First-principles data

formula & case & theory & remark & lower limit of the log10 uptake rate ratio (H-terminated Si/SiO$_2$) at 150 °C & lower limit of the log10 uptake rate ratio (H-terminated Si/SiO$_2$) at 250 °C & lower limit of the log10 uptake rate ratio (H-terminated Si/SiO$_2$) at 350 °C & log₁₀ of the H-terminated Si to SiO$_2$ uptake-rate ratio at 150 °C (upper limit) & log₁₀ of the H-terminated Si to SiO$_2$ uptake-rate ratio at 250 °C (upper limit) & log₁₀ of the H-terminated Si to SiO$_2$ uptake-rate ratio at 350 °C (upper limit) \\
\hline
H-passivated Si(100)-2×1 surface (one H per dimer atom) relative to amorphous SiO$_2$ with 4.1 OH groups per nm² & initial uptake of trichloro(cyclopentadienyl)hafnium with no inhibitor, precursor partial pressure 10 Pa & transition-state theory on ωB97M-V//r2SCAN+rVV10 (no better than guessing on published processes) & r2SCAN+rVV10 missed its lab check on sticking probabilities; first steps on ideal surfaces, not a film's selectivity; one patch of a glass that a learned potential made; the limits are for a further step that takes 1 s or no time; the slab has a lower form; this approach missed its lab check on selectivity; uptake on H-terminated Si may be too low; uptake on SiO2 may be too low & -21.6 & -19.8 & -18.6 & -12.2 & -9.7 & -8.0 \\